Calculated properties

- Nb6CN2 (P-3m1, No. 164), under biaxial strain of -3% in the (0001) plane, other dimensions fixed: MACE-MPA-0 (machine-learned potential) energy relative to the unstrained cell 48.95 meV/atom, mean in-plane stress, positive in tension -20.83 GPa
- TiSiC2 (P63mc, No. 186), -2% isotropic strain within the (0001) plane: PET-OMAD-S (machine-learned potential) energy relative to the unstrained cell 10.20 meV/atom, mean in-plane stress, positive in tension -7.387 GPa
- Sn2Ge3SiN8 (C2/m, No. 12), uniaxial [100] strain of +0.8%: MACE-MPA-0 (machine-learned potential) energy relative to the unstrained cell 0.656 meV/atom, uniaxial stress, positive in tension 2.382 GPa
- NbTaSc2O8 (I-4, No. 82), -3% isotropic strain within the (001) plane: MACE-MPA-0+D3(BJ) (machine-learned potential) energy relative to the unstrained cell 29.75 meV/atom, mean in-plane stress, positive in tension -15.06 GPa
- Rb3TiF7 (P4/mbm), -1% uniaxial strain along [100]: DFT (PBE) energy relative to the unstrained cell 0.188 meV/atom, uniaxial stress, positive in tension -0.174 GPa
- Sn3Si5 (P-43m, No. 215), uniaxial [111] strain of -1.2%: DFT (PBEsol) energy relative to the unstrained cell 1.403 meV/atom, uniaxial stress, positive in tension -1.491 GPa
- L10 PdPt, +1.5% isotropic strain within the (001) plane: PET-OMat-S (machine-learned potential) energy relative to the unstrained cell 3.279 meV/atom, mean in-plane stress, positive in tension 2.228 GPa
- ZnMg (P63/mmc, No. 194), -1% isotropic strain within the (0001) plane: DFT (PBEsol) (remark: doubtful) energy relative to the unstrained cell 1.092 meV/atom
- SnGeSi (Pmm2, No. 25), uniaxial [001] strain of +0.75%: GFN1-xTB (tight binding) energy relative to the unstrained cell 0.275 meV/atom, uniaxial stress, positive in tension 0.357 GPa
- Sn4SSe2Te (Pmm2), -2% biaxial strain in the (001) plane: DFT (PBEsol) energy relative to the unstrained cell 7.673 meV/atom, mean in-plane stress, positive in tension -2.232 GPa
- Zr3Hf2N5 (R-3m, No. 166), uniaxial [1-100] strain of +2.4%: PET-OMAD-S (machine-learned potential) energy relative to the unstrained cell 5.964 meV/atom, uniaxial stress, positive in tension 6.689 GPa
- Ti2Hf2CN3 (Pmm2, No. 25), strained +1.8% in shear between [010] and [001]: MACE-MPA-0 (machine-learned potential) energy relative to the unstrained cell 1.567 meV/atom, shear stress 2.577 GPa
- In4Ga3As7 (R3m), -1% biaxial strain in the (0001) plane: DFT (r2SCAN) energy relative to the unstrained cell 2.201 meV/atom, mean in-plane stress, positive in tension -1.372 GPa
- Li4BaMgSi2 (Pmm2), -1.2% biaxial strain in the (100) plane: DFT (LDA) energy relative to the unstrained cell 1.264 meV/atom, mean in-plane stress, positive in tension -0.913 GPa
- W (Im-3m, No. 229), -0.75% isotropic strain within the (110) plane: EAM (force field) energy relative to the unstrained cell 3.209 meV/atom, mean in-plane stress, positive in tension -4.516 GPa
- ZnO (P42/mnm), +1% biaxial strain in the (001) plane: DFT (PBE) energy relative to the unstrained cell 1.001 meV/atom, mean in-plane stress, positive in tension 1.387 GPa
- GaBNP (P-6m2, No. 187), +1.2% isotropic strain within the (0001) plane: PBE+D3(BJ) energy relative to the unstrained cell 7.246 meV/atom, mean in-plane stress, positive in tension 6.427 GPa
- Zr3HfO8 (P1, No. 1), -3% isotropic strain within the (001) plane: MACE-MPA-0+D3(BJ) (machine-learned potential) energy relative to the unstrained cell 24.22 meV/atom, mean in-plane stress, positive in tension -10.72 GPa
- NbTaY3La3O14 (P1, No. 1), under biaxial strain of +1.6% in the (001) plane, other dimensions fixed: SevenNet-0 (machine-learned potential) energy relative to the unstrained cell 5.481 meV/atom, mean in-plane stress, positive in tension 3.681 GPa
- Zn2SSe (P3m1, No. 156), +4.5% uniaxial deformation along [11-20], cell otherwise fixed: Stillinger-Weber (force field) energy relative to the unstrained cell 15.76 meV/atom, uniaxial stress, positive in tension 5.265 GPa
- Zr4Hf2C3N3 (C2/m, No. 12), -2.4% isotropic strain within the (100) plane: PET-OMAD-S (machine-learned potential) energy relative to the unstrained cell 22.44 meV/atom, mean in-plane stress, positive in tension -12.89 GPa
- Ge8SSe7 (Cm, No. 8), under biaxial strain of +2.4% in the (001) plane, other dimensions fixed: rev-vdW-DF2 energy relative to the unstrained cell 7.493 meV/atom, mean in-plane stress, positive in tension 2.057 GPa
- KLi4NbO5 (P-1), +3% biaxial strain in the (001) plane, other dimensions held: DFT (PBEsol) energy relative to the unstrained cell 11.23 meV/atom, mean in-plane stress, positive in tension 5.668 GPa
- cubic SrF2 (Fm-3m), +0.8% biaxial strain in the (110) plane: MACE-MPA-0 (machine-learned potential) energy relative to the unstrained cell 0.774 meV/atom, mean in-plane stress, positive in tension 0.905 GPa